Computed values

crystal & system & method & remark & result \\
\hline
amorphous 3:1:2 indium-gallium-zinc oxide & O atom (bonded to 2 In and 2 Zn; 3.98 Å from the defect) at interstitial H (charge -1; as H on metal; nearest metals Zn at 1.7 Å, In at 2.0 Å, Ga at 2.9 Å, Zn at 2.9 Å and Zn at 3.2 Å) & r2SCAN & such values missed their lab check; a learned potential made the glass; usually not the lowest form at this charge & ¹⁷O QCC (C_Q) 1.91 MHz; η (EFG) 0.22 \\
amorphous 3:1:1 indium-gallium-zinc oxide & O atom (bonded to 2 In, 1 Ga and 1 Zn; 3.04 Å from the defect) at interstitial H (charge +1; as a hydroxyl; nearest metals Ga at 2.4 Å, Zn at 2.7 Å, Zn at 2.8 Å, Zn at 2.9 Å and Ga at 3.0 Å) & HSE06 on r²SCAN geometries & such values missed their lab check; a learned potential made the glass; the sign means little, as η is near 1 & ¹⁷O QCC (C_Q) 2.21 MHz \\
melt-quenched amorphous InGaZnO$_{4}$ (quench rate 3 K/ps) & O atom (bonded to 1 Ga and 3 Zn; 2.89 Å from the defect) at an O vacancy holding one H (charge -1; as H on metal; the missing O was bonded to 1 Ga and 2 Zn; nearest metals Ga at 1.8 Å, Zn at 2.0 Å, Zn at 2.7 Å, Ga at 3.0 Å and Ga at 3.3 Å) & LAK on r²SCAN geometries & such values missed their lab check; a learned potential made the glass; metals trap two of the electrons, and in HSE06 such forms are almost never as stable as charge +1; includes a lasting rearrangement of the glass & ¹⁷O QCC (C_Q) 2.31 MHz \\
non-crystalline In-Ga oxide of metal composition In:Ga = 3:1 & O atom (bonded to 4 In; 3.41 Å from the defect) at interstitial H (charge -1; as H on metal; nearest metals In at 1.9 Å, In at 2.0 Å, Ga at 3.0 Å, In at 3.1 Å and In at 3.4 Å) & HSE06 on r²SCAN geometries & such values missed their lab check; a learned potential made the glass; usually not the lowest form at this charge; includes a lasting rearrangement of the glass & ¹⁷O QCC (C_Q) 2.37 MHz \\
amorphous 2:2:1 indium-gallium-zinc oxide & O atom (bonded to 2 In, 1 Ga and 1 Zn at 1.89 to 2.15 Å), defect-free, quenched sample 5 & r²SCAN with semicore states & such values missed their lab check; a learned potential made the glass & ¹⁷O QCC (C_Q) -2.64 MHz \\
non-crystalline In-Ga oxide of metal composition In:Ga = 1:1 & O atom (bonded to 2 In and 1 Ga; 3.77 Å from the defect) at an O vacancy (charge +2; the missing O was bonded to 3 In and 1 Ga; nearest metals In at 2.2 Å, Ga at 2.3 Å, In at 2.5 Å, In at 2.6 Å and Ga at 3.8 Å) & HSE06 on r²SCAN geometries & such values missed their lab check; a learned potential made the glass & ¹⁷O QCC (C_Q) -3.13 MHz \\
amorphous In-Ga-Zn oxide (In:Ga:Zn = 2:1:2) & O atom (bonded to 1 In, 1 Ga and 2 Zn; 3.20 Å from the defect) at interstitial H (charge +1; as a hydroxyl; nearest metals Zn at 2.5 Å, Zn at 2.6 Å, In at 2.8 Å, Zn at 2.9 Å and Zn at 3.0 Å) & HSE06 on r²SCAN geometries & such values missed their lab check; a learned potential made the glass & ¹⁷O QCC (C_Q) 1.44 MHz \\
amorphous 1:2:1 indium-gallium-zinc oxide & O atom (bonded to 2 Ga and 1 Zn; 3.08 Å from the defect) at an O vacancy (charge +2; the missing O was bonded to 2 Ga and 1 Zn; nearest metals Zn at 2.2 Å, Ga at 2.3 Å, Ga at 2.3 Å, Ga at 3.0 Å and Ga at 3.2 Å) & LAK on r²SCAN geometries & such values missed their lab check; a learned potential made the glass & ¹⁷O QCC (C_Q) -5.33 MHz \\
amorphous In-Ga-Zn oxide (In:Ga:Zn = 2:3:1) & O atom (bonded to 1 In and 2 Ga at 1.85 to 2.17 Å), defect-free, quenched sample 2 & HSE06 on r²SCAN geometries & such values missed their lab check; a learned potential made the glass & ¹⁷O QCC (C_Q) 5.52 MHz \\
non-crystalline Ga-Zn oxide of metal composition Ga:Zn = 1:1 & O atom (bonded to 1 Ga and 2 Zn at 1.84 to 2.00 Å), defect-free, quenched sample 1 & r2SCAN & such values missed their lab check; a learned potential made the glass & ¹⁷O QCC (C_Q) 5.34 MHz; η (EFG) 0.42 \\
amorphous 4:2:3 indium-gallium-zinc oxide & O atom (bonded to 4 In; 3.58 Å from the defect) at an O vacancy (charge 0; the missing O was bonded to 1 In, 1 Ga and 1 Zn; nearest metals Ga at 1.5 Å, Zn at 1.6 Å, In at 2.1 Å, In at 3.2 Å and In at 3.4 Å) & r2SCAN & such values missed their lab check; a learned potential made the glass & ¹⁷O QCC (C_Q) 1.81 MHz; η (EFG) 0.68 \\
non-crystalline Ga-Zn oxide of metal composition Ga:Zn = 1:2 & O atom (bonded to 1 Ga and 3 Zn; 3.97 Å from the defect) at an O vacancy (charge +2; the missing O was bonded to 4 Zn; nearest metals Zn at 2.2 Å, Zn at 2.6 Å, Zn at 3.0 Å, Ga at 3.1 Å and Zn at 3.2 Å) & r2SCAN & such values missed their lab check; a learned potential made the glass & ¹⁷O QCC (C_Q) -2.08 MHz; η (EFG) 0.59 \\